DFT results

| crystal | space group | system | theory | remark | result |
|---|---|---|---|---|---|
| beta-N₄Si₃ | - | interstitial Fe atom, N↑ − N↓ equivalent to 3 μB at q = -1 and 2 μB at q = -2, higher-lying local minimum at q = -2 | DD-r2SCAN + one-dimensional multiphonon theory with HSE06 coupling | a real capture probably passes through an excited state; such values missed their lab check badly, and real capture can be far faster | direct multiphonon capture cross-section at 300 K (electron capture at charge -1) 2.2e-18 cm² |
| HfO2 | Pca21 | vacancy of Hf, net spin 1 μB at charge -3 and 0 μB at charge -4, in a metastable form at charge -4 | DD-r2SCAN + one-dimensional multiphonon theory with HSE06 coupling | one charge is never the lowest (negative U); from an extrapolated curve; other routes probably dominate; such values missed their lab check badly, and real capture can be far faster | direct multiphonon capture cross-section at 300 K (hole capture at charge -4) 2.2e-16 cm² |
| 4H-CSi | - | Cd incorporated on the Si sublattice, h configuration on the Si sublattice, M(q = +1) = 3 μ_B, M(q = 0) = 2 μ_B | DD-r2SCAN + one-dimensional multiphonon theory with HSE06 coupling | other routes probably dominate; depends on where the coupling is taken; such values missed their lab check badly, and real capture can be far faster | direct multiphonon capture cross-section at 300 K (hole capture at charge 0) 2.5e-18 cm² |